crystal, space group, functional, remark, result
Tb2HfB6, P6/mmm, GGA-PBE, -, formation energy -0.7 eV/atom
ordered ZrAs0.25P0.75, P-3m1, r²SCAN, -, bulk modulus 137 GPa
YbPt, Pm-3m, r²SCAN, -, magnetic moment 0.2 μB/atom
Y2MnFeO6, P21/c, r²SCAN, -, calculated least direct gap 0.42 eV
HfIrGa2, Cmcm, r²SCAN, -, magnetic moment 0.0 μB/atom
Bi2Sn2Ge5Te10, R3m, HSE, -, calculated least direct gap 0.51 eV
ErAgTe2, P3m1, r²SCAN, 4f moments left out, magnetic moment 0.0 μB/atom
Rb2LiGaF6, P-6m2, r²SCAN, -, density 4.02 g/cm³; cohesive energy 4.14 eV/atom
La2AgIn, P4/mmm, r²SCAN, -, largest atomic moment 0.11 μB; magnetisation 0.05 T; size of the spin polarisation at Fermi level 0.0 %; lead of parallel spins over the best other order 4 meV per magnetic atom
Sr2Fe2N3, C2/c, GGA-PBE, -, magnetic moment 0.0 μB/atom
HgTl2SiPo4, I-42m, r²SCAN+rVV10, -, bulk modulus 27 GPa
beta-Ca3N2, -, r²SCANh, -, magnetic moment 0.0 μB/atom
AuCrF6, P-1, r²SCAN+U, -, density 5.72 g/cm³; energy above competing phases 93 meV/atom
Rb2NaTmCl6, Fm-3m, r²SCAN0, 4f levels left out, calculated least direct gap 7.62 eV
tetragonal LaVO4, I41/amd, HSE, -, calculated least direct gap 4.60 eV
KTaSe3, P21/c, r²SCAN, -, volume 29 Å³/atom